First-principles data

1. tetragonal Ca₄PSbO in I4mm: SevenNet-0 (machine-learned potential) elastic stiffness coefficient c44 20.09 GPa, ν (Hill average) 0.293, longitudinal sound velocity vl (polycrystalline) 4.978 km/s, polycrystalline shear wave velocity 2.692 km/s, Debye temperature (elastic) 308.8 K